the hafnium zinc carbide Hf$_{2}$ZnC [#194] was studied in r2SCAN, where its mean atomic volume equals 16.3 Å3/atom.

the nickel platinum fluoride NiPtF$_{6}$ [#148] was studied in r2SCAN, where its r2SCAN BTE mean free path Λ$_{50}$ at 50% thermal conductivity accumulation at 300 K equals 38.1 nm and its Γ$_{4ph}$/Γ$_{total}$ of heat-carrying phonons at 300 K (r2SCAN, BTE) equals 7.3 %.